Simulation summary

We ran DFT-LDA on Hf$_{5}$ScN$_{4}$ in C2/m, #12 and found that its E$_{form}$ is -1.8 eV atom⁻¹.